Simulation summary

amorphous 1:1:4 indium-gallium-zinc oxide, O atom (bonded to 1 In and 3 Zn at 1.97 to 2.17 Å), pristine structure from quench run 2
functional: r2SCAN
remark: such values missed their lab check; a learned potential made the glass
¹⁷O quadrupole coupling constant (C_Q): -1.25 MHz
asymmetry ηQ of the quadrupole coupling tensor: 0.22

non-crystalline InGaZnO₄, O atom (bonded to 1 In and 2 Ga; 3.04 Å from the defect) at interstitial H (charge -1; as H on metal; nearest metals Ga at 1.9 Å, In at 1.9 Å, Ga at 3.2 Å, Ga at 3.2 Å and Ga at 3.4 Å)
functional: LAK on r2SCAN geometries
remark: such values missed their lab check; a learned potential made the glass; usually not the lowest form at this charge; includes a lasting rearrangement of the glass; the sign means little, as η is near 1
¹⁷O quadrupole coupling constant (C_Q): -3.31 MHz

amorphous 2:1:1 indium-gallium-zinc oxide, O atom (bonded to 2 In and 1 Ga; 3.11 Å from the defect) at interstitial H (charge +1; as a hydroxyl; nearest metals In at 2.7 Å, In at 2.7 Å, In at 2.8 Å, In at 3.2 Å and Ga at 3.4 Å)
functional: LAK on r2SCAN geometries
remark: such values missed their lab check; a learned potential made the glass; the sign means little, as η is near 1
¹⁷O quadrupole coupling constant (C_Q): -4.47 MHz

amorphous In-Ga-Zn oxide (In:Ga:Zn = 2:2:1), O atom (bonded to 1 In, 1 Ga and 1 Zn; 3.48 Å from the defect) at interstitial H (charge -1; as a hydroxyl; nearest metals Zn at 2.5 Å, Ga at 2.5 Å, In at 2.8 Å, Zn at 2.8 Å and In at 3.0 Å)
functional: r2SCAN
remark: such values missed their lab check; a learned potential made the glass; metals trap two of the electrons, and in HSE06 such forms are almost never as stable as charge +1
¹⁷O quadrupole coupling constant (C_Q): 5.36 MHz
asymmetry ηQ of the quadrupole coupling tensor: 0.62

amorphous 5:1:6 indium-gallium-zinc oxide, O atom (bonded to 1 Ga and 3 Zn; 3.42 Å from the defect) at interstitial H (charge -1; as a hydroxyl; nearest metals In at 2.6 Å, In at 2.7 Å, In at 2.7 Å, Zn at 2.8 Å and Ga at 2.9 Å)
functional: LAK on r2SCAN geometries
remark: such values missed their lab check; a learned potential made the glass; metals trap two of the electrons, and in HSE06 such forms are almost never as stable as charge +1; includes a lasting rearrangement of the glass
¹⁷O quadrupole coupling constant (C_Q): 4.47 MHz

amorphous In-Zn-O with In:Zn = 2:1, O atom (bonded to 2 In and 1 Zn; 3.14 Å from the defect) at an O vacancy (charge 0; the missing O was bonded to 3 In; nearest metals In at 1.6 Å, In at 2.0 Å, In at 2.3 Å, In at 3.6 Å and In at 3.6 Å)
functional: LAK on r2SCAN geometries
remark: such values missed their lab check; a learned potential made the glass; it may ionize in a larger cell
¹⁷O quadrupole coupling constant (C_Q): 3.89 MHz

amorphous Ga-Zn-O with Ga:Zn = 5:1, O atom (bonded to 3 Ga; 2.33 Å from the defect) at interstitial H (charge +1; as a hydroxyl; nearest metals Ga at 2.5 Å, Zn at 2.6 Å, Ga at 2.8 Å, Ga at 3.4 Å and Zn at 3.5 Å)
functional: r2SCAN
remark: such values missed their lab check; a learned potential made the glass; includes a lasting rearrangement of the glass
¹⁷O quadrupole coupling constant (C_Q): 2.85 MHz
asymmetry ηQ of the quadrupole coupling tensor: 0.71

amorphous Ga-Zn-O with Ga:Zn = 1:2, O atom (bonded to 1 Ga and 3 Zn; 3.85 Å from the defect) at interstitial H (charge -1; as H on metal; nearest metals Zn at 1.7 Å, Zn at 1.7 Å, Zn at 2.6 Å, Ga at 2.6 Å and Zn at 3.4 Å)
functional: LAK on r2SCAN geometries
remark: such values missed their lab check; a learned potential made the glass; usually not the lowest form at this charge; the sign means little, as η is near 1
¹⁷O quadrupole coupling constant (C_Q): -3.61 MHz